{"formula": "bare, unpassivated (001) surface of the C54 polymorph of TiSi2", "case": "Cl atom (bonded to Si) of intact adsorbed SiHCl3, coverage = 0.64/nm2", "xc": "PBEsol ΔSCF on r2SCAN+rVV10 geometries", "remark": "its lab check passed, but had no case like this; the thin slab distorts; the surface is metastable, as it has a lower form; at best metastable, as a reacted form is lower; a charge-transfer final state, so the main line may lie higher", "core-level Cl 2p3/2 binding energy (from the Fermi level, calibrated to one measured line) [eV]": 200.97}
{"formula": "gaseous MoCl2(OiPr)", "case": "name: dichloro(isopropoxo)molybdenum", "xc": "ωB97M-V//ωB97X-D3(BJ)", "remark": "not checked against measurements", "adiabatic ionization energy [eV]": 7.85}
{"formula": "(10-14) NiCl2", "case": "reaction Ni(hfac)2* → Ni vacancy + Ni(hfac)2(g) at a top Ni atom (originally bonded to 5 Cl), periodic surface cell, 1.44 nm² in area", "xc": "ωB97M-V//r2SCAN+rVV10", "remark": "not checked against measurements; a structure isn't fully relaxed; another spin state is close in energy; crowded by its periodic images", "desorption energy of the etch product [eV]": 2.50}
{"formula": "the gas-phase dissociative electron attachment e⁻ + Mo(O)HCl → MoOCl + H⁻", "xc": "PBE0-D3(BJ)//ωB97X-D3(BJ)", "remark": "not checked against measurements", "thermochemical threshold energy at 0 K [eV]": 2.22}
{"formula": "interstitial H near the interface of SiO2 on Si(110)", "case": "7.5 Å into the Si from interface 2, bonded to 2 Si at charge +1, bonded to 1 Si at charge -1", "xc": "hybrid DFT (HSE06)", "remark": "one site in one model; a metastable level; this method missed its lab check", "vertical level above valence band of Si (charge +1 to 0) [eV]": 1.05, "relaxation energy after the vertical transition (charge +1 to 0) [eV]": 0.09, "vertical level above valence band of Si (charge 0 to +1) [eV]": 0.89, "relaxation energy after the vertical transition (charge 0 to +1) [eV]": 0.08, "mass-weighted displacement ΔQ between the charge states (+1/0) [amu^½ Å]": 1.3}
{"formula": "a Si dangling bond (backed by two Ge and one O) near the interface of HfO2/SiO2 on Si0.75Ge0.25(001) strained to Si", "case": "0.4 Å into the Si0.75Ge0.25 from interface 4, the lower (001) face of Si0.75Ge0.25 against SiO2, total charge 0, reaction: among the atoms of Si• + H2S, a step that breaks Hf-S and forms Si-S and Hf-H", "xc": "r2SCAN+rVV10", "remark": "one path at one site in one model; a more direct path may be much lower; not checked against measurements", "forward barrier [eV]": 0.62, "reverse barrier [eV]": 0.17}
{"formula": "gas-phase reaction Al(C2H5)2(acac) → AlH(C2H5)(acac) + C2H4", "case": "acac: acetylacetonate", "xc": "transition-state theory on r2SCAN-D4//PBE0-D3(BJ) with Lindemann falloff", "remark": "the same calculation in ωB97M-V missed its lab check on main-group rates", "log10 of the rate constant in s⁻¹ (300 °C, in 100 Pa of N2)": -5.9}
{"formula": "gas-phase reaction Si(CH3)3(OC(CF3)(CHC(CF3)(O))) → Hhfac + Si(CH2)(CH3)2", "case": "Hhfac: hexafluoroacetylacetone (enol)", "xc": "CCSD(T)//ωB97M-V", "remark": "the same calculation in ωB97M-V missed its lab check on main-group barriers", "activation enthalpy at 298 K (one step) [kJ/mol]": 303.7}
{"formula": "gas-phase reaction GeH2(OH2) → GeH2 + H2O", "xc": "r2SCAN-D4//PBE0-D3(BJ)", "remark": "not checked against measurements", "bond dissociation enthalpy at 298 K [kJ/mol]": 60.4}
{"formula": "the gas-phase dissociation RuOF3 → RuF3 + O", "xc": "B2GP-PLYP-D3(BJ)//ωB97X-D3(BJ)", "remark": "not checked against measurements", "bond dissociation energy at 0 K [eV]": 4.26}
{"formula": "amorphous Al2O3 with 7.2×10¹⁴ OH/cm²", "case": "reaction SiHCl3 → SiHCl2* + Cl*, A = 1.11 nm², P = 10 Pa", "xc": "transition-state theory on ωB97M-V//r2SCAN+rVV10", "remark": "r2SCAN+rVV10 missed its lab check on sticking probabilities; includes a surface proton's move; one patch of a glass that a learned potential made; other bonds change too; the slab has a lower form; with estimated vibrations", "log10 of the rate constant of the reaction from the adsorbed state in s⁻¹ (250 °C)": 12.1}
{"formula": "3C-SiC", "sg": "F-43m", "case": "Mo on C's site, charge +2, Mo relaxed off the site", "xc": "DFT (r2SCAN)", "on-site force constant of Mo (softest direction) [eV/Å²]": 17.2, "on-site force constant of Mo (intermediate direction) [eV/Å²]": 32.3, "on-site force constant of Mo (stiffest direction) [eV/Å²]": 32.3}
{"formula": "bare Ru(0001)", "case": "inhibitor layer of hexanethiol (bound by HexSH → C6H13S* + ½ H2), 1.57 nm² cell", "xc": "RPBE//r2SCAN+rVV10", "remark": "r2SCAN+rVV10 missed its lab check on layers' densities and losses", "reaction energy per added molecule (from 3.8 to 4.4 per nm²) [eV]": -0.07, "reaction energy per added molecule (from 4.4 to 5.1 per nm²) [eV]": 0.33, "reaction energy per added molecule (from 5.1 to 5.7 per nm²) [eV]": -0.63, "reaction energy per added molecule (from 5.7 to 6.3 per nm²) [eV]": 4.77}
{"formula": "gaseous TaF2Cl2", "case": "name: dichlorodifluorotantalum", "xc": "ωB97X-D3(BJ)", "Ta-F distance (center to ligand) [Å]": 1.866, "Ta-Cl distance (center to ligand) [Å]": 2.284, "Cl-Ta-Cl angle [degrees]": 127, "Cl-Ta-F angle [degrees]": 100, "F-Ta-F angle [degrees]": 135}
{"formula": "Br2 adsorbed on Si(111), with one H on each top Si atom", "case": "coverage 0.87 per nm², intact", "xc": "r2SCAN+rVV10", "remark": "at best metastable, as a reacted form is lower in r2SCAN+rVV10", "net Bader charge on the adsorbate [e]": -0.13, "vacuum level shift on adsorption [eV]": 0.41}
{"formula": "polar orthorhombic (Pca21) ZrO2 with Y on 6.25% of the cation sites and compensating vacancies on 1.56% of the O sites", "case": "clamped to the polar phase's (001) plane at +1% biaxial strain, in its own lowest orientation, one quasi-random Zr30Y2O63 cell", "xc": "r2SCAN+rVV10", "effective coordination number of Y": 6.4, "mean bond length of Y [Å]": 2.265, "effective coordination number of Zr": 6.6, "mean bond length of Zr [Å]": 2.147, "effective coordination number of O": 3.4, "mean bond length of O [Å]": 2.151}